First-principles data

r2SCAN predicts that an O atom (bonded to 2 Ga and 2 Zn; 3.08 Å from the defect) at an O vacancy (charge 0; the missing O was bonded to 1 In, 1 Ga and 1 Zn; nearest metals Ga at 1.7 Å, In at 1.8 Å, Zn at 2.5 Å, Zn at 3.3 Å and Zn at 3.5 Å) in In-Ga-Zn oxide (amorphous, 1:3:6 metal atomic ratio) (remark: such values missed their lab check; a learned potential made the glass) has a ¹⁷O quadrupole coupling constant (C_Q) of -1.95 MHz and an EFG tensor asymmetry of 0.40. r2SCAN on r2SCAN+rVV10 geometries gives a Cl atom (bonded to Si of the surface; Cl-surface Si 2.08 Å) of reacted Cl2 (split into 2 × Cl (on Si)) on Si(100)-(2×1), with one Cl on each dimer atom (coverage 0.85 per nm²) (remark: other products may be lower) a Cl Bader charge (ground state) of -0.71 e, a Bader charge on core-ionised Cl, counting the hole's positive charge of -0.02 e and an extra electrons in the adsorbate's Bader volumes with the core hole relative to the ground state (overestimate of charge transfer) of 0.30. LDA + Landauer transport gives Mn substituting for Al at the Σ3 (112)[1-10] symmetric tilt grain boundary in CsCl-type RuAl (2.29 solute atoms per nm²) (remark: the same calculation in r2SCAN missed its lab check on pure metals' clean boundaries; what a magnetic solute adds depends strongly on the functional; the functionals differ on the solute's moment; may not be converged) an added area-specific resistance vs. the undoped boundary of 0.317 fΩ m², a specific resistance (resistance × area) of 0.936 fΩ m², a 1 − T̄ (T̄ = mean electron transmission probability) of 56.1 % and a Landauer conductance divided by cross-sectional area of 0.6000 ×10¹⁵ S/m². B2GP-PLYP-D3(BJ)//ωB97X-D3(BJ) gives the gas-phase dissociative electron attachment e⁻ + InMe(nPr) → In(nPr)⁻ + CH3 (remark: not checked against measurements) a thermochemical threshold at 0 K of 0.88 eV.